DFT results

β-Si3N4(0001) with 6.0 OH and 6.0 NH per nm², surface N atom (bonded to 2 H and 2 Si; donating 2 H bonds to O; 1.3 Å below the adsorbate-free surface's top heavy atom) beside intact adsorbed BCl3, coverage 0.67 per nm² | r2SCAN ΔSCF on r2SCAN+rVV10 geometries (remark: its lab check passed, but had no case like this; the surface is metastable, as it has a lower form; a bond of the surface opens) | E_B(N 1s) (adsorbate-free surface E_vac = 0, calibrated to one experimental line): 405.68 eV | N 1s core-level shift with respect to the substrate line: 2.86 eV | initial-state term of ΔE_B(N 1s) relative to the substrate line: 2.21 eV | final-state (screening) contribution to the N 1s binding energy shift from the substrate line: 0.65 eV